Simulation summary

RPBE ΔSCF on r2SCAN+rVV10 geometries predicts that a surface Ta atom (bonded to 5 N, and to Cl of the adsorbate; 0.5 Å below the adsorbate-free surface's top heavy atom) beside reacted SiH3Cl (split into SiH2 (on N and Ta), H (on Ta) and Cl (on Ta)) on bare cubic TaN(100), distorted (coverage 0.65 per nm²) (remark: its lab check passed, but had no case like this; the thin slab distorts; the surface is metastable, as it has a lower form; the slab is probably too thin, so it may be 0.4 eV off; its calibration, in a metal, may not carry over; other products may be lower) has a Ta 4f7/2 core-level binding energy relative to E$_F$ (calibrated against one experimental peak) of 23.86 eV.